Calculated properties

Compound, Symmetry, Case, Functional, Remark, Result
NaYSSe, R3m, -, PBEsol, -, calculated minimum direct energy gap 2.696 eV
Hg2SeTe(100) surface, P-4m2, 15.7 Å film, LDA, -, electron affinity 5.0 eV
Ba2FeBiO6, Fm-3m, -, PBEsol, not the ground state, average volume per atom 14 Å^3/atom
ZrSnSe4, C2/m, -, r2SCAN+D3(BJ), -, average volume per atom 26 Å^3/atom
SnGe3STe2Se, P1, -, HSEsol, -, calculated band gap E_g 0.3 eV
NiCu4(101) surface, I4/mmm, 9.9 Å film, vdW-DF-cx, -, E_vac − E_F 4.4 eV
LaO(110) surface, I-43m, 10.5 Å film, HSEsol, -, E_vac − E_F 2.3 eV
Co2Te2ClBr, Pmm2, -, rVV10, doubtful, DOS near E_F (about ±0.4 eV) 0.885 states/eV per atom
Sc5SiS4(110) surface, I4/m, 5.8 Å film, HSE06, -, DOS near E_F (about ±0.2 eV) 0.334 states/eV per atom
Ca2PbBr6(10-11) surface, P-31m, 9.0 Å film, HSE06, -, calculated minimum direct energy gap 4.555 eV
Ca2Rh4InGa3, C222, -, r2SCAN, -, DOS near E_F (about ±0.4 eV) 0.386 states/eV per atom
Fe2Pd8Au, -, "thin (001)-oriented layer, about 12 Å thick (on the ordered crystal's own axes), with Ni for the outermost Pd", HSE06, "doubtful: the cells may be in different spin or electronic states, so their differences needn't come from the stated change", E_vac − E_F 4.3 eV
CaLaCo4Ge4, P4/mmm, -, PBEsol, -, average volume per atom 16 Å^3/atom
L12 Ni3Ge, Pm-3m, "Si substituting for Ge, 1 in 8", SOGGA, -, energy of substitution -0.8 eV
Ni5As(110) surface, C2/m, 4.1 Å film, r2SCAN, -, mean nearest-neighbour (NN) spacing 2.344 angstrom; slab thickness between the outermost nuclei 2.498 angstrom; shortest interatomic distance 2.317 angstrom
ZrS2Br2, -, "neutral vacancy on the Zr sublattice in a sheet, 30-atom cell", PBEsol, -, ionization potential 6.1 eV